First-principles data

gas-phase reaction SnMe3F → SnMe3 + F by PBE0-D3(BJ) => Sn-F distance to the leaving ligand in the reactant 1.945 Å, total Wiberg-Mayer bond order to the leaving ligand 0.57, relaxed force constant of the bond that breaks 328 N/m, Bader charge on the leaving ligand in the reactant -0.76 e, electronic dissociation energy to unrelaxed fragments 524 kJ/mol